First-principles data

[phonons alone in PBEsol, with the spins held in order, at 300 K] Mn2BiSb (space group Pmmn) (remark: relaxed again to an a axis 6% shorter than its try's): phonon-limited mean free path of electrons at 300 K = 8.1 nm, phonon-limited resistivity at 300 K = 19.29 μΩ cm